First-principles data

crystal, space group, theory, calculated band gap E_g [eV]
BaMgGeO4, I-4, DFT-HSE06, 5.6